Simulation summary

When an O atom (bonded to O, and to O of the surface) of intact adsorbed O3 on clean m-ZrO2(-111) (coverage 0.75 per nm²) is calculated with PBEsol ΔSCF on r2SCAN+rVV10 geometries (remark: not checked against measurements; less sure, as electrons probably drifted into a level that the hole pulls down), the ΔBE(O 1s) vs. O bonded to O in O3(g) is -1.85 eV.
When the band of the O-H stretch of weakly hydrogen-bonded OH bonded to Si (the highest in wavenumber of 3 such; 2 modes per cell) at the reacting site after the step Hf-O-H* + ZrCl4 → Hf-O-ZrCl3* + HCl (earlier: HfCl4 binds at O-H and loses Cl as HCl, then H2O replaces the grafted group's Cl with OH, releasing HCl (three times)) on alpha-cristobalite SiO2 (101) surface carrying 4.9 × 10¹⁴ single silanols/cm² (1.6 nm² cell) is calculated with rev-vdW-DF2 (remark: the product may have lower forms), the ⟨d⟩ of the stretching bonds is 0.977 Å.
We ran HSE06 on r2SCAN geometries on a single Sr impurity in phosphosilicate glass at 1 P : 8 Si (charge +2, mean over cells) (remark: not checked against measurements; the glass is a bond-switching model) and found that its effective migration barrier over 10 Å, measured from the lowest site is 1.92 eV.
We ran r2SCAN+rVV10 on the band of the skeletal bend at Si bonded to four O (mixed with the skeletal bend at O bonded to C and Si; the lower in wavenumber of 2 such; 5 modes per cell) at the reacting site after the step O-H* + Si(OEt)4 → O-Si(OEt)3* + EtOH on a-InGaZnO4 (6.9 OH/nm²) (1.2 nm² cell) (remark: such values missed their lab check in r2SCAN+rVV10; one small patch, and a learned potential made the glass; the product may have lower forms; less sure, as it couples to atoms that were held) and found that its harmonic frequency ω of the band's lowest-frequency mode is 364 cm⁻¹, its highest harmonic frequency in the band is 440 cm⁻¹, its harmonic vibrational wavenumber for light polarised along the surface normal is 401 cm⁻¹ and its harmonic IR band position for light polarized parallel to the surface is 391 cm⁻¹.
We ran harmonic transition-state theory on optB88-vdW//rev-vdW-DF2 on SiH2I2(ads) → SiHI2(ads) + H(ads) on Ni-terminated δ-Ni2Si(100) (axes b < a < c), Si-precovered at 13.4 nm⁻² (1.05 nm² cell) (remark: the same calculation in rev-vdW-DF2 missed its lab check on clean surfaces' barriers; the surface itself rearranges) and found that its log10 k_fwd (s⁻¹) at 200 °C is 7.9, its log10 k_fwd (s⁻¹) at 300 °C is 8.7, its log10 k_fwd (s⁻¹) at 400 °C is 9.3, its log10 of the site-normalized backward rate constant in s⁻¹ at unit coverages, 300 °C is -2.4 and its log10 of the probability of reaction per surface impingement from the gas at 300 °C is -2.0.
We ran r2SCAN+rVV10 on Mg-Ti co-doped wurtzite GaN with 16.7% Mg and 16.7% Ti on the cation sites ((0001) film at +2% biaxial strain, one quasi-random Ga32Mg8Ti8N48 cell) (remark: this method missed its lab check) and found that its ε_xx^∞ (x ⊥ c) is 5.90 and its extraordinary component of the high-frequency dielectric tensor, E ∥ c is 6.09.
We ran TASK on missing O atom with N added, near the boundary of amorphous SiO2 on amorphous InGaZnO4 (3.1 Å into the amorphous InGaZnO4 from interface 2) (remark: one site in one model; the glass itself may hold the carrier; the passivant doesn't stay bonded at the defect; includes a wider rearrangement of the stack; an unsure charge correction; its depth differs with its charge; the same calculation in HSE06 missed its lab check) and found that its +5/0 trap level above the valence band edge of amorphous InGaZnO4 is 0.91 eV and its +5/-1 trap level above the valence band edge of amorphous InGaZnO4 is 0.93 eV.
When near-interface oxygen vacancy in a-ZrO2/a-Al2O3 (5.2 Å into the amorphous Al2O3 from interface 1) is calculated with TASK (remark: one site in one model; a metastable level in HSE06; a nearby site is lower; a lower state of another sort isn't counted; a lower structure may be missing; the same calculation in HSE06 missed its lab check), the +2/+1 trap level above the valence band edge of amorphous ZrO2 is 2.35 eV.